Computed values

| crystal | space group | functional | calculated energy gap [eV] |
|---|---|---|---|
| tetragonal Cu2MgSiTe4 | I-42m | HSE06 | 1.57 |
| orthorhombic Bi2SiO5 | Cmc21 | DD-RSH-CAM with spin-orbit coupling | 4.67 |